First-principles data

r2SCAN+rVV10 gives a free-standing (001) film of 6 cation layers cut from tetragonal (P42/nmc) HfO2 (indexed on a 3.6 × 3.6 × 5.2 Å cell, with 2 × (O replaced by 2 F) on each face per 25 Å² cell) (remark: not checked against measurements; it may have no barrier to the lower form; only metastable) a separation of cation layers 1 and 2 (layer 1 outermost, mean of the two faces) of 2.763 Å, a separation of cation layers 2 and 3 (layer 1 outermost, mean of the two faces) of 2.529 Å and a separation of cation layers 3 and 4 (layer 1 outermost, mean of the two faces) of 2.535 Å.

r2SCAN+rVV10 gives a freestanding ZrO2 membrane with (111) faces and 5 cation layers, derived from the polar oIII polymorph (Pca2_1) (polar c axis, 1 O replaced with Cl (2 Cl per O) on each face of a 46 Å² surface cell) (remark: not checked against measurements; it may have no barrier to the lower form; only metastable) an out-of-plane distance between metal-ion layers 1 and 2, numbered from the positively poled face of 2.996 Å, an out-of-plane distance between metal-ion layers 2 and 3, numbered from the positively poled face of 2.999 Å, an out-of-plane distance between metal-ion layers 3 and 4, numbered from the positively poled face of 3.002 Å and an out-of-plane distance between metal-ion layers 4 and 5, numbered from the positively poled face of 2.992 Å.